First-principles data

When Sb_Bi in BiPd [P6₃/mmc] (with 12.5% antimony) is calculated with PBE, the near-Fermi-level density of states (DOS, window half-width ≈ 0.4 eV) is 0.499 states/eV per atom.
When W₂B [I4/mcm] is calculated with vdW-DF-cx, the near-Fermi-level density of states (DOS, window half-width ≈ 0.4 eV) is 0.540 states/eV per atom.